Calculated properties

- single Ca atom on freestanding pristine monolayer 1T-PtS2, as-landed position, N_sheet = 48 with PBC: HSE06+rVV10 on r2SCAN+rVV10 geometries highest filled level relative to the vacuum (on the atom's side) -4.78 eV, lowest empty level relative to the vacuum (on the atom's side) -3.60 eV
- one Ta atom on free-standing monolayer 1H-WS2 with O in place of one S of the upper face, where it lands from above, in a periodic sheet of 81 atoms: HSE06+rVV10 on r2SCAN+rVV10 geometries highest filled level relative to the vacuum (on the atom's side) -4.54 eV, lowest empty level relative to the vacuum (on the atom's side) -3.78 eV
- single In atom on free-standing ML 1H-MoS2 with a pair of nearest-neighbour vacant S columns, as-landed position, N_sheet = 77 with PBC: HSE06+rVV10 on r2SCAN+rVV10 geometries highest filled level relative to the vacuum (on the atom's side) -5.86 eV, lowest empty level relative to the vacuum (on the atom's side) -4.68 eV
- one Pt atom on free-standing pristine monolayer h-BN, at 6% biaxial tension, where it lands, in a periodic sheet of 72 atoms: r2SCAN+rVV10 highest filled level relative to the vacuum (on the atom's side) -5.70 eV, lowest empty level relative to the vacuum (on the atom's side) -3.36 eV
- Zr single atom on free-standing 1H-phase MoS2 monolayer with one Nb dopant occupying one Mo site, as-landed position, N_sheet = 81 with PBC: r2SCAN+rVV10 highest filled level relative to the vacuum (on the atom's side) -4.05 eV, lowest empty level relative to the vacuum (on the atom's side) -3.81 eV
- isolated Ti atom on substrate-free 1T-PtSe2 single layer with a cross-layer Se vacancy pair on nearest-neighbour top and bottom sites, as-landed position, N_sheet = 46 with PBC: r2SCAN+rVV10 highest filled level relative to the vacuum (on the atom's side) -5.40 eV, lowest empty level relative to the vacuum (on the atom's side) -4.40 eV
- single Co atom on free-standing monolayer 1H-WS2 with a single W vacancy, as-landed position, N_sheet = 80 with PBC: r2SCAN+rVV10 highest filled level relative to the vacuum (on the atom's side) -5.42 eV, lowest empty level relative to the vacuum (on the atom's side) -5.04 eV
- W adatom on free-standing 1H-phase MoS2 monolayer under 4% biaxial tension with a top-face and a bottom-face S vacancy placed as close as possible, as-landed position, N_sheet = 79 with PBC: HSE06+rVV10 on r2SCAN+rVV10 geometries highest filled level relative to the vacuum (on the atom's side) -5.91 eV, lowest empty level relative to the vacuum (on the atom's side) -4.97 eV
- single Pd adatom on freestanding single-layer h-BN with an B-centred tetravacancy (central B and its three neighbours removed), as-landed position, N_sheet = 68 with PBC: r2SCAN+rVV10 highest filled level relative to the vacuum (on the atom's side) -4.76 eV, lowest empty level relative to the vacuum (on the atom's side) -2.05 eV
- one Pd atom on free-standing monolayer 1T-PtSe2 with two Se vacancies, one in each face and as close as they can be, where it lands, in a periodic sheet of 46 atoms: r2SCAN+rVV10 highest filled level relative to the vacuum (on the atom's side) -5.51 eV, lowest empty level relative to the vacuum (on the atom's side) -4.64 eV
- single V atom on freestanding pristine monolayer 1T-HfS2, as-landed position, N_sheet = 48 with PBC: HSE06+rVV10 on r2SCAN+rVV10 geometries (remark: the spin state depends on the k-mesh) highest filled level relative to the vacuum (on the atom's side) -4.95 eV, lowest empty level relative to the vacuum (on the atom's side) -4.55 eV
- single Ag atom on free-standing monolayer 1H-WSe2 with a V_WSe3 vacancy complex (one W and three neighbouring Se, cut from the upper face), where the adatom comes to rest from above, 2D periodic sheet model with 77 atoms: r2SCAN+rVV10 highest filled level relative to the vacuum (on the atom's side) -4.88 eV, lowest empty level relative to the vacuum (on the atom's side) -4.52 eV
- single Fe adatom on freestanding single-layer h-BN with an B-centred tetravacancy (central B and its three neighbours removed), as-landed position, N_sheet = 68 with PBC: r2SCAN+rVV10 highest filled level relative to the vacuum (on the atom's side) -3.43 eV, lowest empty level relative to the vacuum (on the atom's side) -2.19 eV
- one Fe atom on free-standing pristine monolayer GaS, where it lands, in a periodic sheet of 64 atoms: HSE06+rVV10 on r2SCAN+rVV10 geometries highest filled level relative to the vacuum (on the atom's side) -4.02 eV, lowest empty level relative to the vacuum (on the atom's side) -3.53 eV
- Au on free-standing pristine 1L 1H-MoS2 under +4% biaxial strain (tensile), as-landed position, N_sheet = 81 with PBC: r2SCAN+rVV10 highest filled level relative to the vacuum (on the atom's side) -5.25 eV, lowest empty level relative to the vacuum (on the atom's side) -5.09 eV
- one Hf atom on free-standing 1L 1H-MoS2 with a 21.8°-misoriented 5-7 tilt boundary with S-S bonds, as-landed position, N_sheet = 120 with PBC: HSE06+rVV10 on r2SCAN+rVV10 geometries (remark: the cell has a second, opposite boundary) highest filled level relative to the vacuum (on the atom's side) -5.82 eV, lowest empty level relative to the vacuum (on the atom's side) -5.42 eV